- gas-phase dissociative ionization e⁻ + BH3(SMe2) → BH3⁺ + Me2S + 2 e⁻: r2SCAN-D4//ωB97X-D3(BJ) (remark: not checked against measurements) thermochemical threshold energy at 0 K 12.93 eV
- Si(110) surface with each topmost Si atom bonded to one H atom, etch step (*Si)(*SiH)2SiH + HF(g) + H2O(g) → (*Si)(*SiH)2SiF + H2(g) + H2O(g) (HF replacing H, with H2O as the proton's relay), in-plane cell area of 1.25 nm²: HSE06-D3(BJ)//r2SCAN+rVV10 with a ωB97M-V cluster correction (remark: r2SCAN+rVV10 missed its lab check on barriers) activation barrier (from the adsorbed state) 1.45 eV, transition-state energy (relative to the separated reactants) 0.81 eV, reverse barrier (from the adsorbed products) 2.03 eV
- clean (110) facet of W, reaction Ru(acac)2(CO)2 → Ru(acac)(CO)2* + acac* (Ru(acac)2(CO)2 = bis(acetylacetonato)dicarbonylruthenium), supercell area of 1.48 nm²: optB88-vdW//r2SCAN+rVV10 (remark: r2SCAN+rVV10 missed its lab check on barriers; crowded by its periodic images; the adsorbed molecule has a nearly broken bond; the saddle covers only part of the step) activation barrier (from the adsorbed state) -0.02 eV
- SiO2(101) (α-cristobalite, 4.9 single silanols/nm²), band of the bend of OH bonded to Si (mixed with the motion of the slab's own bonds; Si-O stretch of OH bonded to Si; 2 modes per cell) at the reacting site before the step O-H* + Ru(EtCp)(dmpd) → O-Ru(EtCp)* + Hdmpd (dmpd = 2,4-dimethylpentadienyl), simulation cell of 1.6 nm²: rev-vdW-DF2 (remark: such values missed their lab check in r2SCAN+rVV10) harmonic wavenumber (intensity-weighted mean) 976 cm-1
- a-InGaZnO (In:Ga:Zn = 2:1:3), O atom (bonded to 1 In, 1 Ga and 2 Zn at 1.90 to 2.19 Å), melt-quench model no. 1, without defects: LAK on r2SCAN geometries (remark: such values missed their lab check; a learned potential made the glass) quadrupole coupling C_Q of ¹⁷O -1.31 MHz
- NH2/NH-terminated amorphous Si3N4 (4.3 NH2/nm², 4.3 NH/nm²), WF6 adsorbed on a full inhibitor layer of acetylacetone (enol) (bound by Hacac + NH2* → C5H7O2* + NH3; 3.4 per nm²), less one molecule per cell,, supercell area of 1.16 nm²: transition-state theory on optB88-vdW//r2SCAN+rVV10 (remark: not checked against measurements; one patch of a glass that a learned potential made; the slab has a lower form; with estimated vibrations) Arrhenius activation energy of molecular desorption (400 °C) 0.46 eV, log10 of the rate constant of molecular desorption in s⁻¹ (250 °C) 11.0, log10 of the rate constant of molecular desorption in s⁻¹ (400 °C) 12.1, log10 of the rate constant of molecular desorption in s⁻¹ (550 °C) 12.7
- clean m-HfO2(-111), surface Hf atom (bonded to 6 O, and to O of the adsorbate; 1.2 Å below the adsorbate-free surface's top heavy atom) beside reacted H2O (split into OH (on Hf) and H (on O)), θ = 0.76 nm⁻²: r2SCAN+rVV10 (remark: other products may be lower) shortest bond length Hf-O 2.09 Å, longest bond length Hf-O 2.32 Å, bond length Hf-O (to the adsorbate) 2.03 Å
- F atom loss from gaseous SnFCl2 to form SnCl2: B2GP-PLYP-D3(BJ)//ωB97X-D3(BJ) (remark: not checked against measurements) bond dissociation energy at 0 K 2.77 eV
- aqueous [TiO(H3PO4)(H2O)4]²⁺, distorted octahedral, singlet, ligand bound by 1 phosphoryl O, protonated at phosphoryl O ×3; ligand, in any protonation state: phosphate: ωB97M-V/SMD//B3LYP-D4 with no outer waters intrinsic atomic orbital charge on Ti 1.45 e, intrinsic atomic orbital charge on the H3PO4 ligand 0.21 e, mean intrinsic atomic orbital charge per water ligand 0.22 e, intrinsic atomic orbital charge on the oxo ligand -0.53 e, intrinsic atomic orbital charge on the most positive H 0.458 e
- reduced-density amorphous InGaZnO4 (ρ = 5.53 g cm⁻³), O atom (bonded to 2 Ga and 1 Zn; 3.72 Å from the defect) at an O vacancy holding two H (charge +2; as one H on metal and a hydroxyl; the missing O was bonded to 2 In and 1 Zn; nearest metals In at 2.1 Å, In at 2.1 Å, Zn at 2.6 Å, Zn at 3.6 Å and Zn at 3.6 Å): DFT (r2SCAN) (remark: such values missed their lab check; a learned potential made the glass) quadrupole coupling C_Q of ¹⁷O 5.26 MHz, field-gradient asymmetry η 0.64
- gaseous IrF2Cl2⁻, triplet, anion of: dichlorodifluoroiridium: B2GP-PLYP-D3(BJ)//ωB97X-D3(BJ) (remark: the singlet is spin-contaminated, so the true gap is probably about twice this) electronic energy of the singlet relative to the triplet 0.40 eV
- wurtzite CdS (space group P6_3mc, #186), silicon interstitial defect: DD-RSH-CAM (remark: the guest may have taken a host atom's site) distance from the Si atom to its nearest neighbour, S (charge +4) 2.12 Å
- bare (0001) surface of α-Al2O3, ordered monolayer of the amine C8H19N (R-NH2 → RNH2*, R = octyl), 5.11 molecules per square nanometre, with 1 in the computational cell: rev-vdW-DF2 (remark: this kind of calculation missed its lab check; such changes were mostly too negative) change in work function on coating (the step in the vacuum level, with no band bending) -3.73 eV
- CH3(ads) on Ru(10-15), A = 1.35 nm²: r2SCAN+rVV10//rev-vdW-DF2 mean adsorption energy per adsorbate (negative if bound) (0.7 per nm²) -2.60 eV, mean adsorption energy per adsorbate (negative if bound) (3.0 per nm²) -2.57 eV, mean adsorption energy per adsorbate (negative if bound) (4.4 per nm²) -2.40 eV, mean adsorption energy per adsorbate (negative if bound) (5.9 per nm²) -2.29 eV, mean adsorption energy per adsorbate (negative if bound) (7.4 per nm²) -2.23 eV, mean adsorption energy per adsorbate (negative if bound) (8.9 per nm²) -2.13 eV
- elementary step BBB* → B2* + B* on the Ni-terminated (100) surface of δ-Ni2Si (axes b < a < c): r2SCAN+rVV10//rev-vdW-DF2 (remark: the same calculation in rev-vdW-DF2 missed its lab check; the saddle has no imaginary mode on a rigid slab; the surface itself rearranges) activation barrier from the adsorbed reactant 0.66 eV
- adsorbed F2 on θ-phase TaN(0001) with every next-layer N site taken by NH, coverage 1.12 per nm², reacted: split into 2 × F (on Ta), 1 F-F bond opened: rev-vdW-DF2 (remark: an idealized termination) shortest bond from adsorbate F to surface Ta 1.94 Å
- gas-phase reaction ZrCl3I → ZrCl3 + I: a collision-limit estimate on ωB97M(2)//PBE0-D3(BJ) (remark: not checked against measurements) log10 of an upper bound on the high-pressure rate constant in s⁻¹ (200 °C) -19.6, log10 of an upper bound on the high-pressure rate constant in s⁻¹ (300 °C) -13.3, log10 of an upper bound on the high-pressure rate constant in s⁻¹ (400 °C) -8.9
- a-InGaZnO (In:Ga:Zn = 1:3:2), Ga atom (with a share of the trapped electrons; neighbours O at 1.85, 1.91 and 1.99 Å; nearest metal Zn at 2.33 Å; 3.67 Å from the defect) at interstitial H (charge -1; as a hydroxyl; nearest metals Ga at 2.5 Å, Zn at 2.5 Å, Ga at 2.6 Å, In at 3.0 Å and Zn at 3.4 Å): HSE06 on r2SCAN geometries (remark: such values missed their lab check; a learned potential made the glass; metals trap two of the electrons, and in HSE06 such forms are almost never as stable as charge +1) quadrupole coupling C_Q of ⁷¹Ga -31.4 MHz, field-gradient asymmetry η 0.69
- SiCl2F2(ads) on NbSi2(10-12) with Si termination: optB88-vdW//rev-vdW-DF2 (remark: the same calculation in rev-vdW-DF2 missed its lab check on binding energies) harmonic free energy of adsorption at 10 Pa (200 °C) 0.78 eV, harmonic free energy of adsorption at 10 Pa (300 °C) 1.02 eV, harmonic free energy of adsorption at 10 Pa (400 °C) 1.25 eV
- tetragonal LaOs4B4 (space group P4_2/n, #86), after r2SCAN structural relaxation: LAK + Boltzmann transport with a constant mean free path (remark: not checked against measurements) transverse orbital magnetoresistance Δρ/ρ (averaged over three axes, with field times mean free path at 100 T nm) 2.6 %, transverse orbital magnetoresistance Δρ/ρ (averaged over three axes, with field times mean free path at 1000 T nm) 57 %, longitudinal orbital magnetoresistance Δρ/ρ (averaged over three axes, with field times mean free path at 100 T nm) 1.3 %, longitudinal orbital magnetoresistance Δρ/ρ (averaged over three axes, with field times mean free path at 1000 T nm) 24 %
- oxygen adatom layer on the CoSi2(110) surface exposing both cobalt and silicon, A = 1.21 nm²: optB88-vdW//rev-vdW-DF2 (remark: not checked against measurements; the surface itself rearranges; lies above a mixture of thinner and denser layers in rev-vdW-DF2) mean formation energy per adsorbate (7.4 per nm², against O2(g)) -3.71 eV, mean formation energy per adsorbate (12.4 per nm², against O2(g)) -3.58 eV
- Ti(NH2)Br3(ads) → Ti(NH)Br3(ads) + H(ads) on TiN(100) with mixed N/Ti termination: rev-vdW-DF2 N-H distance in the transition state (breaking bond) 1.40 Å, magnitude of the transition state's imaginary frequency (rigid slab) 1469 cm-1, net Bader charge on the adsorbate in the transition state -0.68 e, zero-point correction to the forward barrier -0.16 eV
- Si-rich a-SiN:H with 13 at.% H (Si52N56H16 model), reaction Si-N + HF → Si-F + H-N of one molecule with one Si-N bond, one typical site, r(Si–N) = 1.75 Å, CN of attacked Si = 1 H + 3 N, CN of leaving N = 3 Si, θ(Si–N–Si) = 108°, 125° from the reacting bond: PBE0-D3(BJ) on r2SCAN+rVV10 geometries (remark: not checked against measurements; the glass is a bond-switching model) energy of the molecule beside the bond before it reacts (relative to the free gas and the empty glass) -0.46 eV
- gas-phase dissociative ionization e⁻ + tBu-dad → (CH3)3CNCHCHNC(CH2)(CH3)2 + H⁺ + 2 e⁻, parent molecule: 1,4-di-tert-butyl-1,4-diazabutadiene: B2GP-PLYP-D3(BJ)//ωB97X-D3(BJ) (remark: this method's mean absolute error is over its lab check's limit) thermochemical threshold energy at 0 K 17.83 eV